Calculated properties

Ta₅Ir₄Pd (P4/mmm, no. 123) | r2SCAN | real relative permittivity (n² − k²) at 633 nm: 7.4 | imaginary dielectric function ε_2(633 nm): 15
Ag8Zn2Sn (C2/m) | r2SCAN | real relative permittivity (n² − k²) at 633 nm: -15 | imaginary dielectric function ε_2(633 nm): 19
TaBe₃ (R3̄m, no. 166) | r2SCAN | real relative permittivity (n² − k²) at 633 nm: -0.23 | imaginary dielectric function ε_2(633 nm): 20
Ba₂Au₂AsP (P6̄m2, no. 187) | r2SCAN+rVV10 | real relative permittivity (n² − k²) at 633 nm: 14 | imaginary dielectric function ε_2(633 nm): 10
Y₃Bi₂As (P3̄m1, no. 164) | r2SCAN+rVV10 | real relative permittivity (n² − k²) at 633 nm: 11 | imaginary dielectric function ε_2(633 nm): 13
Ca₄PuH₁₀ (R3̄m, no. 166) | r2SCAN | real relative permittivity (n² − k²) at 633 nm: 2.7 | imaginary dielectric function ε_2(633 nm): 2.2
KYbS₂ (R3̄m, no. 166) | r2SCAN | real relative permittivity (n² − k²) at 633 nm: 3.7 | imaginary dielectric function ε_2(633 nm): 0.95
PdSeS (C2/m, no. 12) | r2SCAN | real relative permittivity (n² − k²) at 633 nm: 6.9 | imaginary dielectric function ε_2(633 nm): 16
TaSi (P213) | r2SCAN | real relative permittivity (n² − k²) at 633 nm: 5.4 | imaginary dielectric function ε_2(633 nm): 20
Sc₃RuGa₃ (C2/m, no. 12) | r2SCAN | real relative permittivity (n² − k²) at 633 nm: -1.2 | imaginary dielectric function ε_2(633 nm): 17
In₁₂GeBi₃ (P4/mmm, no. 123) | r2SCAN | real relative permittivity (n² − k²) at 633 nm: -29 | imaginary dielectric function ε_2(633 nm): 23
CaNi₂Sn₂ (C2/m, no. 12) | r2SCAN | real relative permittivity (n² − k²) at 633 nm: -4.8 | imaginary dielectric function ε_2(633 nm): 8.9
CaAg₂In (P6₃/mmc, no. 194) | r2SCAN | real relative permittivity (n² − k²) at 633 nm: -8.7 | imaginary dielectric function ε_2(633 nm): 5.6
LaPd₂Si (Cmcm, no. 63) | r2SCAN | real relative permittivity (n² − k²) at 633 nm: -3.9 | imaginary dielectric function ε_2(633 nm): 14
Pd₄GaAl₃ (R3̄m, no. 166) | r2SCAN | real relative permittivity (n² − k²) at 633 nm: -6.6 | imaginary dielectric function ε_2(633 nm): 1.7
Ti₅Co₄Ga (P4/mmm, no. 123) | r2SCAN | real relative permittivity (n² − k²) at 633 nm: 12 | imaginary dielectric function ε_2(633 nm): 20
Ba6Pb2NF (Fm-3m) | r2SCAN+rVV10 | real relative permittivity (n² − k²) at 633 nm: 7.8 | imaginary dielectric function ε_2(633 nm): 14
Co₄Pt₅ (I4/mmm, no. 139) | r2SCAN | real relative permittivity (n² − k²) at 633 nm: -18 | imaginary dielectric function ε_2(633 nm): 27
YPd₄ (Imma, no. 74) | r2SCAN | real relative permittivity (n² − k²) at 633 nm: 0.21 | imaginary dielectric function ε_2(633 nm): 21
MgZrCuAu (F-43m) | r2SCAN | real relative permittivity (n² − k²) at 633 nm: -0.17 | imaginary dielectric function ε_2(633 nm): 12
ScRh₄In₃ (I4/mmm, no. 139) | r2SCAN | real relative permittivity (n² − k²) at 633 nm: 5.3 | imaginary dielectric function ε_2(633 nm): 18
Ba₂RhCu (Amm2, no. 38) | r2SCAN | real relative permittivity (n² − k²) at 633 nm: 3.4 | imaginary dielectric function ε_2(633 nm): 14
HfCoBC (P4/nmm) | r2SCAN | real relative permittivity (n² − k²) at 633 nm: -1.0 | imaginary dielectric function ε_2(633 nm): 22
AuCu3-type USn₃ | r2SCAN | real relative permittivity (n² − k²) at 633 nm: -11 | imaginary dielectric function ε_2(633 nm): 26
RbAg₂Br₄ (P4₂/mmc, no. 131) | r2SCAN+rVV10 | real relative permittivity (n² − k²) at 633 nm: -0.15 | imaginary dielectric function ε_2(633 nm): 3.5
Mg₂Ir₅SnB₂ (P4/mbm, no. 127) | r2SCAN | real relative permittivity (n² − k²) at 633 nm: 7.4 | imaginary dielectric function ε_2(633 nm): 17
LaMgNiSi₂ (I4̄m2, no. 119) | r2SCAN | real relative permittivity (n² − k²) at 633 nm: 3.6 | imaginary dielectric function ε_2(633 nm): 16
Ti₂Pd₂Zn₃ (C2/m, no. 12) | r2SCAN | real relative permittivity (n² − k²) at 633 nm: -1.8 | imaginary dielectric function ε_2(633 nm): 23
Ag₈In₂Al (C2/m, no. 12) | r2SCAN | real relative permittivity (n² − k²) at 633 nm: -14 | imaginary dielectric function ε_2(633 nm): 15
Y₂Sc₂BiSb (I4mm, no. 107) | r2SCAN+rVV10 | real relative permittivity (n² − k²) at 633 nm: 4.3 | imaginary dielectric function ε_2(633 nm): 8.0
Sc₄Zn₂Al₅ (P2/m, no. 10) | r2SCAN | real relative permittivity (n² − k²) at 633 nm: -1.4 | imaginary dielectric function ε_2(633 nm): 17
Pd3InO6 (Cmmm) | r2SCAN | real relative permittivity (n² − k²) at 633 nm: 12 | imaginary dielectric function ε_2(633 nm): 11